When cubic BaHgKSb (F-43m) is calculated with r2SCAN (remark: without LO-TO splitting), the ω_max(Γ) is 122 cm^-1.

We ran PET-OMAD-S (machine-learned potential) on L12 Pd3Sn (Pm-3m) (-1.5% biaxial strain in the (111) plane) (remark: without LO-TO splitting) and found that its ω_max(Γ) is 220 cm^-1.

We ran PBEsol on Hf2CrIn (P4/mmm) (+0.8% uniaxial strain along [100]) (remark: doubtful: differences from other cells or methods may come from unequal k-meshes, smearings or other settings; without LO-TO splitting) and found that its ω_max(Γ) is 206 cm^-1.

We ran r2SCAN on tetragonal AlCo2CuPt2 (P4mm) (remark: without LO-TO splitting) and found that its ω_max(Γ) is 309 cm^-1.